DFT results

Task: estimate the DFT (PBEsol) result for CoFePt2Ni4 [Pmmm].
Answer: magnetization M 1.03 μB per atom

Q: What does MACE-MPA-0+D3(BJ) (machine-learned potential) give for LN-type TiZnO3?
A: The formation energy from the elements is -2.55 eV/atom.
When TiZnO3 (R-3) is measured, the formation enthalpy is -309.1 kcal/mol, or -2.681 eV/atom (298 K).

Task: estimate the PBE+D3(BJ) result for monoclinic SiS2 [P2_1/c] (+1% biaxial strain in the (100) plane).
Answer: theoretical minimum direct band gap 3.139 eV

Q: What does DFT (PBE) give for rhombohedral CuFe5Se6 [R-3]?
A: The a-axis lattice constant is 6.601 angstrom, the c-axis length is 15.35 angstrom, the ρ is 7.023 g/cm³, the mean NN distance is 2.469 angstrom, the minimum distance from Fe to its nearest neighbors is 2.425 angstrom and the distance from Fe to its farthest first-shell neighbor is 2.640 angstrom.

Q: What does PBE+D3 give for trigonal Zn2SSe [P3m1] (at 2 GPa)?
A: The theoretical minimum direct band gap is 1.636 eV.

Q: What does DFT (PBE) give for NbN [P63mc]?
A: The ρ is 6.713 g/cm³, the mean NN distance is 1.983 angstrom, the a-axis lattice constant is 3.188 angstrom, the c-axis length is 6.009 angstrom and the shortest interatomic distance involving Nb is 1.983 angstrom.
In the lab, NbN (δ, cubic, Fm-3m) shows a density of 8.3 g/cm³.

Q: What does MACE-MPA-0+D3(BJ) (machine-learned potential) give for monoclinic NiP2 [C2/c] (+0.8% biaxial strain in the (100) plane)?
A: The frequency of the lowest Γ-point optical mode (negative values denote imaginary frequencies) is 165.5 cm-1.

Q: What does DFT (PBE) give for tetragonal KRbBrI [P4/mmm]?
A: The atomic volume is 45.3 Å³/atom.